{"compound": "Cd2 Ge1 S4", "space_group": "I-42m, No. 121", "method": "HSE06+D3", "enthalpy of formation [eV per atom]": -0.60}
{"compound": "bismuth magnesium sulfide Bi4MgS7", "space_group": "C2/m, No. 12", "method": "r2SCAN+rVV10", "enthalpy of formation [eV per atom]": -0.66}
{"compound": "Hg4 Si1 Te6", "space_group": "P2_13, No. 198", "method": "r2SCAN+rVV10", "enthalpy of formation [eV per atom]": -0.08}
{"compound": "YbIrIn", "space_group": "Pnma", "method": "r2SCAN", "enthalpy of formation [eV per atom]": -0.68}
{"compound": "As2 Ni1 O6", "space_group": "P-31m, No. 162", "method": "r2SCAN+U", "enthalpy of formation [eV per atom]": -1.42}
{"compound": "calcium titanium oxide CaTi3O7", "space_group": "P2_1/m, No. 11", "method": "r2SCAN", "enthalpy of formation [eV per atom]": -3.38}
{"compound": "tungsten silicide W9Si", "space_group": "P4/nmm, No. 129", "system": "nonmagnetic calculation", "method": "r2SCAN", "enthalpy of formation [eV per atom]": -0.05}
{"compound": "In4Si3P3N13", "space_group": "P-43n", "method": "r2SCAN", "enthalpy of formation [eV per atom]": -0.69}
{"compound": "C2 Cd2 I4 O3 S1", "space_group": "P1, No. 1", "method": "r2SCAN", "enthalpy of formation [eV per atom]": -0.83}
{"compound": "As1 Ge3 Li1 Rb2", "space_group": "P2_13, No. 198", "method": "HSE06", "enthalpy of formation [eV per atom]": -0.29}
{"compound": "rubidium chromium oxide Rb2Cr4O13", "space_group": "P2_1/c, No. 14", "method": "r2SCAN", "enthalpy of formation [eV per atom]": -1.88}
{"compound": "K7CuTa8O24", "space_group": "P4mm", "method": "r2SCAN", "enthalpy of formation [eV per atom]": -2.82}
{"compound": "vanadium molybdenum oxide V2Mo2O11", "space_group": "Pmn2_1, No. 31", "method": "r2SCAN", "enthalpy of formation [eV per atom]": -2.23}
{"compound": "O16 Sb1 Sc1 Sn7 Ti3", "space_group": "P2/m, No. 10", "method": "r2SCAN", "enthalpy of formation [eV per atom]": -2.22}
{"compound": "Ag2 Li1 S3 Sb1 Se1", "space_group": "Cm, No. 8", "method": "r2SCAN+rVV10", "enthalpy of formation [eV per atom]": -0.41}
{"compound": "LiAgZn4Al2O8", "space_group": "Pm", "method": "r2SCAN", "enthalpy of formation [eV per atom]": -2.05}